First-principles data

- PdAu4Ag4(100) surface in I4/mmm, 8.6 Å film: r²SCAN+SOC WF 4.64 eV
- Sc2SeS(11-20) surface in R3m, 5.5 Å film: r²SCAN+rVV10 WF 3.30 eV
- Co, film with its surfaces parallel to the (0001) planes, about 10 Å thick, with Fe for the outermost Co: HSE06 WF 4.68 eV
- Ni2CuAl4(11-20) surface in R3m, 4.1 Å film: LDA WF 4.43 eV
- Ba2Sr3Pd(010) surface in Immm, 11.9 Å film: PBEsol WF 2.52 eV
- Ti4CuGa5(110) surface in P4/m, 13.1 Å film: r2SCAN WF 3.60 eV
- HfPd4Zn5(101) surface in P4/mmm, 6.0 Å film: PBEsol WF 4.37 eV
- CuSn2 in Pnma, (001) surface, 11.7 Å film: PBEsol WF 4.46 eV
- VW4Si3(101) surface in I4/mcm, 8.6 Å film: HSE06 WF 4.49 eV
- NbFeIrAl(110) surface in F-43m, 4.3 Å film: r2SCAN WF 4.52 eV
- TaMoB(001) surface in Cmcm, 7.9 Å film: BEEF-vdW WF 4.08 eV
- Ru4NiAl5 in P4/mmm, (101) surface, 11.7 Å film: BEEF-vdW WF 4.08 eV